Simulation summary

Task: estimate the rev-vdW-DF2 result for P2S3 [Pnma, #62] (remark: doubtful).
Answer: reflectivity at 589 nm 45.09 %, refractive index at 589 nm 4.630 and absorption index k at 589 nm 1.426

Q: What does mBEEF give for HfZr3Co4Fe4In4 [P-43m] (remark: doubtful: it includes the strain energy of another functional's geometry)?
A: The formation energy from the elements is -0.21 eV/atom.

Task: estimate the r2SCAN-L result for RhN2 [Pnnm] (-0.8% uniaxial strain along [010]).
Answer: density of states within about 0.2 eV of the Fermi energy 0.557 states/eV per atom

Task: estimate the DFT-HSE06 result for ZnSe (initially cubic ZB).
Answer: theoretical minimum direct band gap 2.471 eV
Experiment gives it a band gap of 2.67 eV (zincblende).

Q: What does WC give for TaFe6Al [P4/mmm, #123]?
A: The magnetic moment is 1.40 μB per atom.

Task: estimate the DFT-HSE06 result for Np2Rh2Zn [P4/mbm, #127].
Answer: theoretical VBM–CBM gap 0.00 eV

Q: What does DFT-r2SCAN give for InAu2Sb [Pm, #6]?
A: The volume is 22.1 Å³/atom.

Q: What does DFT-r2SCAN give for Sc3ZnO [Cmcm, #63]?
A: The volume is 16.6 Å³/atom.

Q: What does DFT (LDA) give for CdGeP2 chalcopyrite ((110) plane strained biaxially by +1.6%)?
A: The E_onset (α = 10 μm⁻¹) is 1.618 eV, the reflectivity at 589 nm is 43.86 %, the refractive index at 589 nm is 4.079, the absorption index k at 589 nm is 1.807, the refractive index at 193 nm is 1.259 and the absorption index k at 193 nm is 2.477.
When unstrained CdGeP2 (chalcopyrite, I-42d) is measured, the refractive index is 3.15 (at 10600 nm).

Task: estimate the SevenNet-0 (machine-learned potential) result for Pd6AuCu2Sn3 [Pmmm, #47] (remark: without LO-TO splitting).
Answer: highest-frequency Γ mode without LO–TO splitting 159 cm^-1

Task: estimate the HSEsol result for BaRu3Cu2 [P6/mmm].
Answer: C33 247.9 GPa, C44 59.85 GPa, isotropic Poisson ratio (VRH) 0.389, longitudinal wave speed cL in a polycrystal 4.633 km s⁻¹, aggregate shear-wave velocity VS 1.972 km s⁻¹ and Debye temperature ΘD from the average sound velocity 259.9 K

Task: estimate the r2SCAN+D3(BJ) result for Ca3YPt4 [I4/mmm].
Answer: volume 20.4 Å³/atom